hexagonal CaAl₂Bi₂ [P6₃/mmc] by DFT (PBEsol) (remark: doubtful: the gap is so narrow that the bands may be crossed or inverted) → calculated Eg (direct) 0.362 eV
tetragonal Sc₂CoIn₈ [P4/mmm] by PBEsol+DMFT → largest paramagnetic-state d-shell local moment at long times 0.129 μ_B, largest instantaneous d-electron local moment 1.373 μ_B, quasiparticle mass enhancement 1.107
Mg2Zn3S2Te3 [R3m] by r2SCAN meta-GGA → average volume per atom 26.4 Å3/atom
Mn2Ir2Co2GaSi [P-4m2], +1.5% biaxial strain in the (001) plane by DFT (PBEsol) → (001) out-of-plane strain -1.961 %
orthorhombic In₂CuTiS₄ [Amm2] by DFT-LDA → average DOS within approximately ±0.2 eV of the Fermi level 0.518 states/eV per atom
tetragonal Ti₇Sb [I4/mmm] by PET-MAD-S 1.6 (machine-learned potential) (remark: without LO-TO splitting) → highest phonon wavenumber at q = 0 (without LO–TO splitting) 248 cm⁻¹
TaSn3SSe7 [P3m1] by DFT-LDA → average DOS within approximately ±0.4 eV of the Fermi level 0.225 states/eV per atom
RbYIn2Cl6 [R3] by GW (G0W0 from r²SCAN) → calculated bandgap energy 5.99 eV
tetragonal MnInGe [I4mm] by r2SCAN meta-GGA (remark: doubtful) → density ρ 7.085 g cm⁻³
monoclinic KLiMg₃O₄ [Cm] by evGW@r²SCAN → calculated bandgap energy 6.73 eV
tetragonal TiMn₂In [P4/mmm] by DFT-LDA (remark: doubtful) → average DOS within approximately ±0.2 eV of the Fermi level 0.561 states/eV per atom, average band velocity magnitude at EF 2.211 10⁵ m/s, spin polarization near EF -58.50 %, maximum spin magnetic moment on a single atom 1.834 μ_B
cubic VCrMnGe [F4̄3m], under uniaxial strain of -1.2% in the [110] direction by DFT (PBEsol) (remark: doubtful) → net magnetic moment μ 0.48 Bohr magnetons per atom